Computed values

DFT (r2SCAN) predicts that cuprostibite (Cu2Sb) has an electronic DOS in a window of about ±0.4 eV centered on the Fermi energy of 0.283 states/eV per atom.